Formula & Space group & Case & Functional & Remark & Result \\
\hline
an O vacancy with 2 N in place of 2 O beside it near the interface of Al2O3 on cation-terminated In0.5Ga0.5As(001) & - & 0.1 Å into the In0.5Ga0.5As from interface 1, the upper cation-terminated (001) face of In0.5Ga0.5As against Al2O3 & r2SCAN & one site in one model; one charge is only metastable; the same calculation in HSE06 missed its lab check & +1/0 trap level above the In$_{0.5}$Ga$_{0.5}$As valence band edge -0.78 eV; 0/-1 trap level above the In$_{0.5}$Ga$_{0.5}$As valence band edge 0.34 eV \\
amorphous InGaZnO$_{4}$ surface model (OH coverage = 6.9 nm⁻²) & - & band of the wag of CH2 bonded to C and Zn (mixed with the rock of CH3 bonded to C; one mode per cell) at the reacting site after the step O-H* + ZnEt2 → O-ZnEt* + C2H6, 1.2 nm² cell & r2SCAN+rVV10 & such values missed their lab check in r2SCAN+rVV10; one small patch, and a learned potential made the glass; noisy force constants; the product may have lower forms & harmonic frequency 1190 cm⁻¹; harmonic frequency ω of the deuterated analog (D for H) 987 cm⁻¹ \\
NbB2 & P6/mmm & interstitial Sb & PBEsol on r2SCAN geometries & not checked against measurements; it pushes an atom of B off its site & heat of solution of Sb from bulk antimony 13.82 eV \\
amorphous Ga-Zn oxide (Ga:Zn = 1:1) & - & Ga atom (bonded to 4 O; 3.83 Å from the defect) at an O vacancy holding one H (charge +1; as H on metal; the missing O was bonded to 1 Ga and 3 Zn; nearest metals Zn at 1.9 Å, Zn at 1.9 Å, Ga at 2.0 Å, Zn at 2.4 Å and Zn at 3.7 Å) & LAK on r2SCAN geometries & such values missed their lab check; a learned potential made the glass & quadrupole interaction constant C_Q of the ⁷¹Ga nucleus -14.2 MHz \\
gas-phase abstraction from Al(CH$_{3}$)$_{2}$Cl by atomic fluorine to form Al(CH$_{2}$)(CH$_{3}$)Cl and HF & - & - & r2SCAN-D4//ωB97X-D3(BJ) & the same calculation in ωB97M-V missed its lab check on activation energies; the saddle lies below the separated products & enthalpic barrier at 298 K from infinitely separated reactants along the doublet reaction path -207.7 kJ/mol \\
GaAs & - & Cu$_{Ga}$–S$_{As}$ complex, charge -1, atom: Cu with 1 S at 2.35 Å and 3 As at 2.37 Å, part of the defect & HSE06 ΔSCF on r2SCAN geometries & such values missed their lab check, which had only other elements; one k-point can split like atoms by about 0.3 eV & ΔE$_{B}$(Cu 2p) relative to Cu_Ga (q = -2) 0.29 eV \\
LaF$_{3}$ surface with (0001) orientation & - & ligand transfer F* + HCOOH → HCOO* + HF, which hands HCOO to a top La atom (originally bonded to 9 F), 1.33 nm² cell & r2SCAN+rVV10 & - & ZPVE correction to the adsorption energy before reaction 0.05 eV; zero-point correction to ΔE$_{r}$, non-interacting reactants to non-interacting products -0.07 eV \\
4H-SiC & P63mc & interstitial Ru, 4H polytype, charge +1, spin 1/2, about Cs symmetry, nucleus: Si with 4 C at 1.78 to 2.02 Å and 1 Ru at 2.14 Å, 2.14 Å from the atom with the most spin & HSE06 & - & net unpaired spin inside the atomic Voronoi polyhedron 0.033 electrons; PAW-sphere s spin population of the atom 0.001 electrons; PAW-sphere p spin population of the atom 0.018 electrons; N$_{d}$↑ − N$_{d}$↓ in the atom's PAW sphere -0.001 electrons \\
a shorted capacitor of wurtzite Ga0.67Sc0.33N (0001) between N-ended HfN(111) electrodes & - & 8 cation planes thick, ordered alloy with zigzag chains of the rarer cation, rock-salt HfN strained to fit the film, abrupt single-domain model, at the interface that the polarization points toward & r2SCAN+rVV10 & not checked against measurements; an electrode reconstructed & interfacial Ga–Hf contact density (Ga in the film, Hf in the electrode) 21.1 per nm²; min. contact length (film Ga to electrode Hf) 3.47 Å; interatomic distance averaged over Ga(film)···Hf(electrode) contacts 3.48 Å; interfacial Sc–Hf contact density (Sc in the film, Hf in the electrode) 10.6 per nm²; min. contact length (film Sc to electrode Hf) 3.59 Å; interatomic distance averaged over Sc(film)···Hf(electrode) contacts 3.59 Å \\
reconstructed, unterminated β-Si$_{3}$N$_{4}$(0001) slab & - & one impact of a neutral 25 eV C atom, incident along the normal, on a line that passes 1.78 Å from N 0.8 Å below the top and 0.46 Å from Si 1.9 Å below the top, slab at 0 K, depths below the host's highest atom, negative above it & r2SCAN molecular dynamics & one trajectory, not a mean & E$_{kin}$,slab(t = 0.4 fs) 0.00 eV; E$_{kin}$,slab(t = 3.6 fs) 0.00 eV; E$_{kin}$,slab(t = 6.7 fs) 0.02 eV; E$_{kin}$,slab(t = 9.8 fs) 0.09 eV; E$_{kin}$,slab(t = 13.4 fs) 1.87 eV; E$_{kin}$,slab(t = 14.5 fs) 5.62 eV \\
fluorine-terminated bixbyite-type Y$_{2}$O$_{3}$(111) with a F surface density of 3.1 nm⁻² & - & reaction Y* + 3 F* + 3 HCOOH(g) → Y vacancy + Y(HCOO)3(g) + 3 HF(g) at a top Y atom (originally bonded to 3 O and 3 F), 1.94 nm² cell & r2SCAN+rVV10 & this method missed its lab check on which materials etch & overall reaction energy, normalized per atom removed 8.11 eV \\
Q³ α-cristobalite SiO$_{2}$(101) surface (4.9 SiOH nm⁻²) & - & loss peak (mostly the O-H stretch of hydrogen-bonded OH bonded to Si; the 2nd highest in wavenumber of 3 such) in the infrared difference spectrum (after less before, reacting groups only, field normal to the surface, 20 cm-1 line width) of the step Si-O-H* + HfCl4 → Si-O-HfCl3* + HCl (earlier: SiCl4 binds at O-H and loses Cl as HCl, then H2O replaces the grafted group's Cl with OH, releasing HCl (three times)), 1.6 nm² cell & r2SCAN+rVV10 & not checked against measurements; the product may have lower forms & per-cell reduction in infrared intensity I$_{IR}$, from peak height as a single-line equivalent 83 km/mol \\
reaction Ti(N(CH3)2)2(NH2)(Cp)* → Ti(HN(CH3)2)(N(CH3)2)Cp(NH)* on N/Ti-terminated TiN(100) & - & - & RPBE//rev-vdW-DF2 & further bonds break past the saddle & activation barrier relative to the adsorbed reactant 1.24 eV \\
Si & - & Bi$_{Si}$–Se$_{Si}$ complex, charge 0, spin 1/2, about C3v symmetry, nucleus: Si with 4 Si at 2.34 to 2.36 Å, 5.79 Å from the atom with the most spin, mean of 3 alike & r2SCAN on HSE06 geometries & probably depends on the cell's size; the isotropic part lacks core polarization & ²⁹Si isotropic hyperfine coupling constant -18.8 MHz; axial component b of the ²⁹Si hyperfine tensor (A∥ = a + 2b) -0.52 MHz \\
Ru & P6$_{3}$/mmc & cleavage fracture on a (0001) plane decorated with Co_Ru substitutional defects, 7.9 Co per nm² or 1 per 2 primitive cells of the plane, neutral cell, cut between atomic planes 2.13 Å apart & RPBE on rescaled r2SCAN geometries & not checked against measurements & relaxed cleavage energy (sum over both faces) 4.57 J m-2 \\
an As dangling bond (backed by two Ga and one As) near the interface of Al2O3 on As-terminated GaAs(001) & - & 1.2 Å into the GaAs from interface 1, the upper As-terminated (001) face of GaAs against Al2O3, total charge -1, reaction: As-H + H in a bond of the channel → bare As + H2 & r2SCAN & one path at one site in one model; the bonds that change differ from those named; not checked against measurements & energy barrier from the initial state to the transition state 1.35 eV; reverse barrier 1.27 eV; ΔE$_{rxn}$ 0.08 eV \\
reaction Si3H8* → SiH3SiH2SiH2* + H* on Si-terminated IrSi(011) (axes b < a < c) precovered with 2.5 CH2CHCH2 per nm² & - & 1.57 nm² cell & harmonic transition-state theory on rev-vdW-DF2 & this method missed its lab check on clean surfaces' barriers; the saddle has no imaginary mode on a rigid slab; the layer rearranges into a higher form than its reference, and a lower one may exist; any barrier to entering the layer is left out; the saddle is mainly another motion than the bond's breaking & log10 of the reactive sticking coefficient at 300 °C, neglecting site blocking by the layer -5.3 \\
amorphous 3:2:1 indium-gallium-zinc oxide & - & O atom (of a hydroxyl; neighbours Ga at 1.86 Å (which has 5 O), Ga at 2.02 Å (5 O); H at 1.054 Å; 1.05 Å from the defect) at an O vacancy with two H 2.1 and 4.1 Å away (charge +2; as one H on metal and a hydroxyl; the missing O was bonded to 1 In and 2 Ga; the metals nearest to the vacant site are Ga at 2.4 Å, In at 2.5 Å, Ga at 2.6 Å, In at 3.2 Å and In at 3.3 Å) & r2SCAN ΔSCF & a learned potential made the glass; without the cell's charged background, about 0.2 eV higher per unit of positive charge & ΔBE(O 1s) relative to the O mean in the defect-free film 1.00 eV \\
amorphous 1:2:1 indium-gallium-zinc oxide & - & O atom (bonded to 2 In and 2 Zn at 2.00 to 2.30 Å), defect-free, quenched sample 6 & r2SCAN with semicore states & such values missed their lab check; a learned potential made the glass & oxygen-17 quadrupolar coupling C_Q 1.69 MHz \\
0.25 ML O(fcc)/Ir(111)-(2×2) & - & C atom (in C3CoNO4; bonded to O and Co) of reacted Co(CO)3(NO) (split into C2CoNO3 (on Ir) and CO (on Ir and O)), coverage 0.98 per nm² & r2SCAN on r2SCAN+rVV10 geometries & other products may be lower & ground-state Bader charge of C 1.08 e; q$_{Bader}$(C) with the core hole (hole charge included) 0.47 e; Bader electrons gained by the adsorbate upon core-hole creation (overestimates the charge transfer) 0.93 \\
hydroxylated rutile SnO2(110), with 4.7 terminal OH and 4.7 bridging OH per nm² & - & ordered monolayer of the silanetriol C4H12O3Si (O-H* + R-Si(OH)3 → O-Si(OH)2R* + H2O, R = butyl), 4.66 molecules per nm², 2 per cell & optB88-vdW on rev-vdW-DF2 geometries & not checked against measurements; sensitive to the slab's thickness; the silanes aren't cross-linked; includes a rearrangement of the surface & reaction energy per molecule relative to the uncoated surface and gas-phase molecules (negative = favorable) -0.79 eV \\
amorphous In-Ga oxide (In:Ga = 3:1) & - & In atom (bonded to 5 O; 2.76 Å from the defect) at an O vacancy (charge 0; the missing O was bonded to 3 In and 1 Ga; nearest metals In at 1.5 Å, In at 2.4 Å, Ga at 2.5 Å, In at 2.6 Å and In at 2.8 Å) & r2SCAN & not checked against measurements; a learned potential made the glass; it may ionize in a larger cell; includes a lasting rearrangement of the glass; with the core hole its sign may differ & initial-state chemical shift of the In 1s binding energy from its mean in the defect-free film 0.28 eV; initial-state ΔBE(In 1s) vs. the same atom without the defect -0.04 eV \\
monoclinic As$_{2}$Se$_{3}$ & P2$_{1}$/c & Ir$_{As}$ center, on the 4e site with 3 Se neighbours at a mean 2.43 Å & HSE06 & - & minimum Ir–As interatomic distance in charge state -2 2.43 Å; Ir displacement from the ideal lattice site, charge state -2 1.29 Å; minimum Ir–As interatomic distance in charge state -3 2.39 Å; Ir displacement from the ideal lattice site, charge state -3 1.31 Å \\
Co & P6$_{3}$/mmc & under a constant hydrostatic pressure of 4 GPa, in shear on (0001) along [1-100], other stresses relaxed, stress and strain counted from the hydrostatic state & PBEsol & - & d$_{min}$(Co–Co) at peak stress (neighbor pairs of the unstrained lattice) 2.36 Å; largest separation of initially neighboring cobalt atoms at the highest stress reached 2.61 Å \\
gaseous SiF4(thf) & - & name: tetrafluoro(tetrahydrofuran)silicon & binary-encounter-Bethe (BEB) theory on G0W0 levels//ωB97X-D3(BJ) & not checked against measurements & total electron impact ionisation cross-section at 12 eV 0.0444 Å²; total electron impact ionisation cross-section at 15 eV 0.746 Å²; total electron impact ionisation cross-section at 20 eV 3.75 Å²; total electron impact ionisation cross-section at 30 eV 9.77 Å²; total electron impact ionisation cross-section at 50 eV 15.8 Å²; total electron impact ionisation cross-section at 70 eV 17.9 Å² \\
AlCl3* → AlCl2* + Cl* on Al/Co-terminated CoAl(110) with 6.6 Cl per nm² already adsorbed & - & supercell area of 0.91 nm² & RPBE//rev-vdW-DF2 & the saddle has no imaginary mode on a rigid slab; the layer rearranges into a higher form than its reference, and a lower one may exist & transition-state destabilization relative to the clean surface, both energies referenced to the gas (positive = less stable) 1.75 eV \\
proton dissociation step [Cr(C$_{2}$H$_{3}$O$_{2}$)(H$_{2}$O)$_{5}$]^2+ <=> [Cr(C$_{2}$H$_{3}$O$_{2}$)(OH)(H$_{2}$O)$_{4}$]^+ + H^+ in water & - & ligand, in any protonation state: acetate & r2SCAN-D4/SMD//B3LYP-D4 with 12 explicit outer waters & the same calculation in ωB97M-V/SMD missed its lab check; the method's mean absolute error on like measurements is 2.6 log units & acid dissociation exponent at 25 °C 1.9 \\
product complex (PC) for PtF$_{6}$ + HCl → PtClF$_{5}$ + HF (protolysis, gas phase) & - & triplet & ωB97M-V//ωB97X-D3(BJ) & not checked against measurements; strong spin-orbit coupling is left out & H(298 K) − ΣH(free reactants, 298 K) -123.7 kJ/mol \\
the aqueous cleavage of the Ge-Ge bond of GeH(OH)2-GeH3 (a cluster model of germanium) by acid hydrolysis with H3O⁺ & - & 3 further explicit waters, etchant at 1 mol/L, direct path with no adduct & PBE0-D3(BJ)/SMD//B3LYP-D4 & this method missed its lab check; in ωB97M-V/SMD it lies below a neighboring minimum, so is no barrier from that side; probably too high, as the hydronium must stay beside the bond & ΔG(separated reactants → TS2) at 25 °C with 2 H transfers in TS2 165.7 kJ/mol \\
CdTe & - & Ge$_{Cd}$ center, net spin 1 μB at charge +1 and 0 μB at charge 0 & HSE06 & from an extrapolated curve; such barriers missed their lab check, and real ones can be far lower & classical barrier to electron trapping by the defect in charge state +1, from configuration-coordinate curves 0.20 eV \\
the reaction Rh(MeCp)* + O* → Rh* + cyclo[C(CH3)(O)CHCHCHCH]* on Rh(211) & - & - & harmonic transition-state theory on optB88-vdW//rev-vdW-DF2 & the same calculation in rev-vdW-DF2 missed its lab check on barriers; an adsorbate's ring lies on the surface, and has nearly left its metal; the saddle is only one stage's, and another may be higher; a much lower path may exist; DFT didn't follow the whole path & log10 of the forward rate constant in s⁻¹ at 200 °C, per site at unit coverages -9.5; log10 of the forward rate constant in s⁻¹ at 300 °C, per site at unit coverages -5.6; log10 of the forward rate constant in s⁻¹ at 400 °C, per site at unit coverages -2.8 \\
oxygen interstitial near the heterointerface of an amorphous HfO$_{2}$ film on amorphous In$_{2}$O$_{3}$ & - & 2.9 Å into the amorphous In2O3 from interface 2, bonded to 1 Hf + 2 In at charge +1, bonded to 4 In at charge -2 & r2SCAN & one site in one model; the defect moves or rebonds away from this site; a charge may be bound only by the small cell; its depth differs with its charge; the same calculation in HSE06 missed its lab check & U_eff = E(q+1) + E(q−1) − 2E(q) at q = 0 1.31 eV \\